Simulation summary

At the MACE-MPA-0+D3(BJ) (machine-learned potential) level, YLuCu2Te4 [No. 10] (remark: without LO-TO splitting) shows a maximum zone-center phonon frequency (no LO-TO splitting) of 187 cm⁻¹.
At the PET-OMat-S (machine-learned potential) level, FeCoB2 [No. 38] (remark: without LO-TO splitting) shows a maximum zone-center phonon frequency (no LO-TO splitting) of 698 cm⁻¹.
According to EAM (force field), Fe2Co5 [Immm] (remark: without LO-TO splitting) has a maximum zone-center phonon frequency (no LO-TO splitting) of 299 cm⁻¹.
According to r²SCAN, Cs2UO4 [No. 139] (remark: without LO-TO splitting) has a maximum zone-center phonon frequency (no LO-TO splitting) of 668 cm⁻¹.
At the GFN1-xTB (tight binding) level, MoCo3Si4 [No. 146] (remark: without LO-TO splitting) shows a maximum zone-center phonon frequency (no LO-TO splitting) of 397 cm⁻¹.
At the PBEsol level, Fe6GaGe [No. 123] (remark: without LO-TO splitting) shows a maximum zone-center phonon frequency (no LO-TO splitting) of 296 cm⁻¹.
According to SevenNet-0 (machine-learned potential), Ir2Si [P-62m] (remark: without LO-TO splitting) has a maximum zone-center phonon frequency (no LO-TO splitting) of 383 cm⁻¹.
At the MACE-MPA-0 (machine-learned potential) level, TaIrCo4 [No. 216] (remark: without LO-TO splitting) shows a maximum zone-center phonon frequency (no LO-TO splitting) of 291 cm⁻¹.
According to PET-OMat-S (machine-learned potential), TiWV2C4 [No. 12] (remark: without LO-TO splitting) has a maximum zone-center phonon frequency (no LO-TO splitting) of 710 cm⁻¹.
At the PET-OMat-S (machine-learned potential) level, Ti2RuNi2Ga5 [No. 123] (remark: without LO-TO splitting) shows a maximum zone-center phonon frequency (no LO-TO splitting) of 247 cm⁻¹.
At the PET-OMat-S (machine-learned potential) level, BaLuCuS2Se [No. 63] (remark: without LO-TO splitting) shows a maximum zone-center phonon frequency (no LO-TO splitting) of 267 cm⁻¹.
At the SevenNet-l3i5 (machine-learned potential) level, Mo4Cr3WMn4In4 [No. 215] (remark: without LO-TO splitting) shows a maximum zone-center phonon frequency (no LO-TO splitting) of 256 cm⁻¹.
According to PBEsol, La3Al15Ge5O37 [No. 9] (remark: doubtful: the cell isn't fully relaxed; without LO-TO splitting) has a maximum zone-center phonon frequency (no LO-TO splitting) of 915 cm⁻¹.
According to LDA, Ba2PbScTi2O9 [No. 164] (remark: without LO-TO splitting) has a maximum zone-center phonon frequency (no LO-TO splitting) of 742 cm⁻¹.
At the PBEsol level, ordered Rb0.5Cs2.5As [No. 156] (remark: without LO-TO splitting) shows a maximum zone-center phonon frequency (no LO-TO splitting) of 93 cm⁻¹.
At the SevenNet-l3i5+D3(BJ) (machine-learned potential) level, ZnSc2GeO6 [P-3m1] (remark: without LO-TO splitting) shows a maximum zone-center phonon frequency (no LO-TO splitting) of 760 cm⁻¹.
According to PET-OMat-S (machine-learned potential), WAl2OF5 [No. 107] (remark: without LO-TO splitting) has a maximum zone-center phonon frequency (no LO-TO splitting) of 880 cm⁻¹.
At the PBEsol level, CaPO3 [R-3] (remark: without LO-TO splitting) shows a maximum zone-center phonon frequency (no LO-TO splitting) of 703 cm⁻¹.
At the rev-vdW-DF2 level, LaClAt2 [No. 160] (remark: without LO-TO splitting) shows a maximum zone-center phonon frequency (no LO-TO splitting) of 252 cm⁻¹.
At the PBEsol level, CaYCu2Sn2 [No. 164] (remark: without LO-TO splitting) shows a maximum zone-center phonon frequency (no LO-TO splitting) of 200 cm⁻¹.
At the PBEsol level, In2AsSb2P5 [No. 119] (remark: without LO-TO splitting) shows a maximum zone-center phonon frequency (no LO-TO splitting) of 313 cm⁻¹.
According to SevenNet-0 (machine-learned potential), SrTaO3 [No. 140] (remark: without LO-TO splitting) has a maximum zone-center phonon frequency (no LO-TO splitting) of 769 cm⁻¹.
According to MACE-MPA-0 (machine-learned potential), CdPtF6 [No. 163] (remark: without LO-TO splitting) has a maximum zone-center phonon frequency (no LO-TO splitting) of 610 cm⁻¹.
According to PET-OMat-S (machine-learned potential), K2GeBr3Cl2I [No. 8] (remark: without LO-TO splitting) has a maximum zone-center phonon frequency (no LO-TO splitting) of 267 cm⁻¹.